At the a collision-limit estimate on PBE0-D3(BJ) level, the gas-phase reaction SeH(NCO) → SeH + NCO (remark: not checked against measurements) shows an upper bound on log10(k∞/s⁻¹) at 200 °C of -10.5, an upper bound on log10(k∞/s⁻¹) at 300 °C of -5.8 and an upper bound on log10(k∞/s⁻¹) at 400 °C of -2.4.
According to a collision-limit estimate on ωB97M-V//PBE0-D3(BJ), the gas-phase reaction [In(vinyl)3]2 → 2 In(vinyl)3 (remark: not checked against measurements) has an upper bound on log10(k∞/s⁻¹) at 200 °C of 10.0, an upper bound on log10(k∞/s⁻¹) at 300 °C of 11.5 and an upper bound on log10(k∞/s⁻¹) at 400 °C of 12.6.
At the a collision-limit estimate on CCSD(T)//PBE0-D3(BJ) level, the gas-phase reaction [Cu(NEtMe)]2 → 2 Cu(NEtMe) (remark: not checked against measurements) shows an upper bound on log10(k∞/s⁻¹) at 200 °C of -9.9, an upper bound on log10(k∞/s⁻¹) at 300 °C of -4.6 and an upper bound on log10(k∞/s⁻¹) at 400 °C of -0.9.
According to a collision-limit estimate on PBE0-D3(BJ), the gas-phase reaction SiCl2(OiPr)2 → SiCl(OiPr)2 + Cl (remark: not checked against measurements) has an upper bound on log10(k∞/s⁻¹) at 200 °C of -34.3, an upper bound on log10(k∞/s⁻¹) at 300 °C of -25.2 and an upper bound on log10(k∞/s⁻¹) at 400 °C of -18.7.
At the a collision-limit estimate on CCSD(T)//PBE0-D3(BJ) level, the gas-phase reaction Fe(CO)4(NMe3) → Fe(CO)3(NMe3) + CO (remark: not checked against measurements; a ground state's spin is unsure; a large T1 diagnostic; the program warned about an electronic state) shows an upper bound on log10(k∞/s⁻¹) at 200 °C of 5.2, an upper bound on log10(k∞/s⁻¹) at 300 °C of 7.7 and an upper bound on log10(k∞/s⁻¹) at 400 °C of 9.4.
According to a collision-limit estimate on PBE0-D3(BJ), the gas-phase reaction Ta(NH2)5 → Ta(NH2)4 + NH2 (remark: not checked against measurements) has an upper bound on log10(k∞/s⁻¹) at 200 °C of -18.6, an upper bound on log10(k∞/s⁻¹) at 300 °C of -12.2 and an upper bound on log10(k∞/s⁻¹) at 400 °C of -7.7.
At the a collision-limit estimate on PBE0-D3(BJ) level, the gas-phase reaction BH(NMe2)2 → BH(NMe2) + NMe2 (remark: not checked against measurements) shows an upper bound on log10(k∞/s⁻¹) at 200 °C of -30.0, an upper bound on log10(k∞/s⁻¹) at 300 °C of -21.3 and an upper bound on log10(k∞/s⁻¹) at 400 °C of -15.1.
According to a collision-limit estimate on PBE0-D3(BJ), the gas-phase reaction Zr(CH2SiMe3)(NMe2)3 → Zr(NMe2)3 + CH2SiMe3 (remark: not checked against measurements) has an upper bound on log10(k∞/s⁻¹) at 200 °C of -13.9, an upper bound on log10(k∞/s⁻¹) at 300 °C of -7.9 and an upper bound on log10(k∞/s⁻¹) at 400 °C of -3.6.
According to a collision-limit estimate on ωB97M-V//PBE0-D3(BJ), the gas-phase reaction GeBr4 → GeBr3 + Br (remark: not checked against measurements) has an upper bound on log10(k∞/s⁻¹) at 200 °C of -13.8, an upper bound on log10(k∞/s⁻¹) at 300 °C of -8.3 and an upper bound on log10(k∞/s⁻¹) at 400 °C of -4.4.
According to a collision-limit estimate on r2SCAN-D4//PBE0-D3(BJ), the gas-phase reaction YCp3(NCMe) → YCp3 + MeCN (NCMe: acetonitrile) (remark: not checked against measurements) has an upper bound on log10(k∞/s⁻¹) at 200 °C of 10.0, an upper bound on log10(k∞/s⁻¹) at 300 °C of 11.3 and an upper bound on log10(k∞/s⁻¹) at 400 °C of 12.2.
According to a collision-limit estimate on PBE0-D3(BJ), the gas-phase reaction InH2(hmds) → InH2 + hmds (hmds: bis(trimethylsilyl)amido) (remark: not checked against measurements) has an upper bound on log10(k∞/s⁻¹) at 200 °C of -17.1, an upper bound on log10(k∞/s⁻¹) at 300 °C of -10.8 and an upper bound on log10(k∞/s⁻¹) at 400 °C of -6.3.
At the a collision-limit estimate on ωB97M-V//PBE0-D3(BJ) level, the gas-phase reaction CoCp(CO)2 → Co(CO)2 + Cp (remark: not checked against measurements; unsure, as CCSD(T) disagrees) shows an upper bound on log10(k∞/s⁻¹) at 200 °C of -16.2, an upper bound on log10(k∞/s⁻¹) at 300 °C of -9.9 and an upper bound on log10(k∞/s⁻¹) at 400 °C of -5.5.
At the a collision-limit estimate on ωB97M-V//PBE0-D3(BJ) level, the gas-phase reaction Hf(iBu)(NMe2)3 → Hf(NMe2)3 + iBu (remark: not checked against measurements) shows an upper bound on log10(k∞/s⁻¹) at 200 °C of -15.8, an upper bound on log10(k∞/s⁻¹) at 300 °C of -9.4 and an upper bound on log10(k∞/s⁻¹) at 400 °C of -5.0.
At the a collision-limit estimate on ωB97M(2)//PBE0-D3(BJ) level, the gas-phase reaction B(NH2)2(NMe2) → B(NH2)2 + NMe2 (remark: not checked against measurements) shows an upper bound on log10(k∞/s⁻¹) at 200 °C of -32.7, an upper bound on log10(k∞/s⁻¹) at 300 °C of -23.7 and an upper bound on log10(k∞/s⁻¹) at 400 °C of -17.3.
At the a collision-limit estimate on CCSD(T)//PBE0-D3(BJ) level, the gas-phase reaction TeBr → Te + Br (remark: not checked against measurements; spin-orbit coupling is treated only roughly) shows an upper bound on log10(k∞/s⁻¹) at 200 °C of -8.7, an upper bound on log10(k∞/s⁻¹) at 300 °C of -4.6 and an upper bound on log10(k∞/s⁻¹) at 400 °C of -1.8.
At the a collision-limit estimate on ωB97M(2)//PBE0-D3(BJ) level, the gas-phase reaction MoCl4(thf)2 → MoCl3(thf)2 + Cl (thf: tetrahydrofuran) (remark: not checked against measurements) shows an upper bound on log10(k∞/s⁻¹) at 200 °C of -14.3, an upper bound on log10(k∞/s⁻¹) at 300 °C of -8.7 and an upper bound on log10(k∞/s⁻¹) at 400 °C of -4.9.
According to a collision-limit estimate on ωB97M-V//PBE0-D3(BJ), the gas-phase reaction TiF3(OH) → TiF2(OH) + F (remark: not checked against measurements) has an upper bound on log10(k∞/s⁻¹) at 200 °C of -42.6, an upper bound on log10(k∞/s⁻¹) at 300 °C of -32.2 and an upper bound on log10(k∞/s⁻¹) at 400 °C of -24.8.
According to a collision-limit estimate on ωB97M-V//PBE0-D3(BJ), the gas-phase reaction SiF3(OPh) → SiF3 + OPh (remark: not checked against measurements) has an upper bound on log10(k∞/s⁻¹) at 200 °C of -30.3, an upper bound on log10(k∞/s⁻¹) at 300 °C of -21.6 and an upper bound on log10(k∞/s⁻¹) at 400 °C of -15.5.
According to a collision-limit estimate on PBE0-D3(BJ), the gas-phase reaction HfCl(OMe)3 → HfCl(OMe)2 + OMe (remark: not checked against measurements) has an upper bound on log10(k∞/s⁻¹) at 200 °C of -32.8, an upper bound on log10(k∞/s⁻¹) at 300 °C of -23.7 and an upper bound on log10(k∞/s⁻¹) at 400 °C of -17.2.
According to a collision-limit estimate on r2SCAN-D4//PBE0-D3(BJ), the gas-phase reaction Fe(mmp)2 → Fe(mmp) + mmp (mmp: 1-methoxy-2-methyl-2-propoxo) (remark: not checked against measurements) has an upper bound on log10(k∞/s⁻¹) at 200 °C of -26.2, an upper bound on log10(k∞/s⁻¹) at 300 °C of -18.0 and an upper bound on log10(k∞/s⁻¹) at 400 °C of -12.2.
According to a collision-limit estimate on ωB97M-V//PBE0-D3(BJ), the gas-phase reaction TiCl3(acac) → TiCl2(acac) + Cl (acac: acetylacetonato) (remark: not checked against measurements) has an upper bound on log10(k∞/s⁻¹) at 200 °C of -13.9, an upper bound on log10(k∞/s⁻¹) at 300 °C of -8.5 and an upper bound on log10(k∞/s⁻¹) at 400 °C of -4.8.
According to a collision-limit estimate on CCSD(T)//PBE0-D3(BJ), the gas-phase reaction SiF3 → SiF2 + F (remark: not checked against measurements) has an upper bound on log10(k∞/s⁻¹) at 200 °C of -31.2, an upper bound on log10(k∞/s⁻¹) at 300 °C of -22.8 and an upper bound on log10(k∞/s⁻¹) at 400 °C of -16.9.
At the a collision-limit estimate on PBE0-D3(BJ) level, the gas-phase reaction Sn(NH2)2(NMe2)2 → Sn(NH2)(NMe2)2 + NH2 (remark: not checked against measurements) shows an upper bound on log10(k∞/s⁻¹) at 200 °C of -11.8, an upper bound on log10(k∞/s⁻¹) at 300 °C of -6.5 and an upper bound on log10(k∞/s⁻¹) at 400 °C of -2.8.
According to a collision-limit estimate on CCSD(T)//PBE0-D3(BJ), the gas-phase reaction NiCl2(PMe3)2 → NiCl2(PMe3) + PMe3 (remark: not checked against measurements; a ground state's spin is unsure; a large T1 diagnostic) has an upper bound on log10(k∞/s⁻¹) at 200 °C of 2.0, an upper bound on log10(k∞/s⁻¹) at 300 °C of 5.2 and an upper bound on log10(k∞/s⁻¹) at 400 °C of 7.5.